First-principles data

tetragonal MnLaPN (P4/nmm, tetragonal) | DFT-r2SCAN | P–N nearest-neighbor distance: 1.73 Å | Mn–P nearest-neighbor distance: 2.30 Å | La–N nearest-neighbor distance: 2.52 Å